Computed values

Crystal	Space group	Functional	Remark	Result
(H3O)PF6	P-1	HSE	-	theoretical minimum direct band gap 9.83 eV; theoretical electronic band gap E_g with SOC included 9.80 eV
monoclinic CuZnP2O7	P21/c, #14	r2SCAN shifted to the HSE06 gap	-	direct absorption edge (α = 1 μm⁻¹) 4.31 eV; theoretical absorption onset relative to the band gap 0.11 eV; direct absorption edge (α = 10 μm⁻¹) 4.54 eV; α_direct at λ = 589 nm 0.00 per μm; ideal PCE at 0.5 μm absorber thickness (direct transitions only) 0.0 %
tetragonal GdTm(PO4)2	I-4m2, #119	HSE	4f levels left out	theoretical minimum direct band gap 7.91 eV
tetragonal ScRh2B2	I4/mmm, #139	r²SCAN	-	electric field gradient V_zz at Sc -4.82 ×10²¹ V/m²; electric field gradient asymmetry η at the scandium nucleus 0.00; magnitude of e²qQ/h at the Sc site 25.7 MHz; frequency of the uppermost Sc NQR line 5.50 MHz; electric field gradient V_zz at Rh 9.03 ×10²¹ V/m²; electric field gradient asymmetry η at the rhodium nucleus 0.00
La3Ag3Bi4	I-43d	r2SCAN+rVV10	-	Ag–Bi nearest-neighbor distance 2.90 angstrom; La–Ag nearest-neighbor distance 3.17 angstrom
orthorhombic Zr6WIr5	Immm, #71	r²SCAN	-	hyperbolic bandwidth 0.00 eV; mean imaginary part of the interband dielectric function from 800 to 2500 nm 41
orthorhombic DyPdGa2	Cmcm, #63	r²SCAN	-	CIELAB lightness L* 77; redness (a*) -1; CIE 1976 b* coordinate 4; C* 4
monoclinic NpP2O6F2	C2/m, #12	r2SCAN+rVV10	-	formation energy relative to the convex hull 0.0 meV per atom; energy of cohesion 5.73 eV/atom; calculated density 4.76 g/cm³; formation energy per atom including spin-orbit coupling -2.922 eV/atom
monoclinic Mg(VO)2(PO4)2	C2, #5	r2SCAN+U shifted to the HSE06 gap	-	direct absorption edge (α = 1 μm⁻¹) 3.94 eV; theoretical absorption onset relative to the band gap 0.31 eV; direct absorption edge (α = 10 μm⁻¹) 6.67 eV; α_direct at λ = 589 nm 0.00 per μm; ideal PCE at 0.5 μm absorber thickness (direct transitions only) 0.1 %
triclinic C17H16Cl2N2	P-1, #2	r2SCAN+rVV10 shifted to the HSE06 gap	-	long-wavelength refractive index 1.81; high-frequency dielectric constant 3.29; refractive index at a wavelength of 589 nm 1.88; optical anisotropy Δn in the long-wavelength limit 0.130; birefringence at a wavelength of 589 nm 0.156; Abbe no. 17
rhombohedral KBe2(BO3)F2	R-3c, #167	r²SCAN	-	E_f -3.04 eV/atom
hexagonal Sc5Sb3S	P63/mcm, #193	r²SCAN	-	G-modulus 53.2 GPa; E 132 GPa; lateral contraction ratio ν 0.24; calculated density 5.39 g/cm³; bulk modulus of elasticity 84.2 GPa; universal anisotropic index 0.12
orthorhombic NaLi2AuO2	Pnnm, #58	r2SCAN+SOC	-	valence-band spin splitting 0.00 meV; valence-band linear Rashba/Dresselhaus spin-splitting coefficient 0.00 eV Å; SOC-induced conduction-band spin splitting 0.00 meV; linear spin-splitting coefficient of the conduction band 0.00 eV Å
rhombohedral SrPd2Pt	R-3m, #166	r²SCAN	-	D(E_F) 0.76 per eV per atom
cubic Cs2HgSiCl6	Fm-3m, #225	r2SCAN+SOC	-	valence-band spin splitting 0.00 meV; valence-band linear Rashba/Dresselhaus spin-splitting coefficient 0.00 eV Å; SOC-induced conduction-band spin splitting 0.00 meV; linear spin-splitting coefficient of the conduction band 0.00 eV Å
triclinic CuWO4	P-1, #2	r2SCAN+U	-	average Bader volume per Cu atom 9.5 Å³; average Bader volume per W atom 9.3 Å³; average Bader volume per O atom 13.5 Å³